Simulation summary

| Formula | System | Functional | Remark | Initial-state O 1s binding-energy shift (relative to its element's mean in the defect-free film) [eV] | Initial-state O 1s binding-energy shift (relative to the same atom without the defect) [eV] |
|---|---|---|---|---|---|
| low-density non-crystalline InGaZnO4 (mass density 5.53 g/cm³) | O atom (bonded to 1 Ga and 2 Zn; 2.67 Å from the defect) at an O vacancy holding one H (charge -1; as H on metal; the missing O was bonded to 2 In and 1 Zn; nearest metals Zn at 1.7 Å, In at 1.7 Å, In at 2.3 Å, Zn at 3.2 Å and In at 3.3 Å) | r2SCAN meta-GGA | not checked against measurements; a learned potential made the glass; metals trap two of the electrons, and in HSE06 such forms are almost never as stable as charge +1; without the cell's charged background, about 0.2 eV higher per unit of positive charge; with the core hole its sign may differ | -0.10 | -0.15 |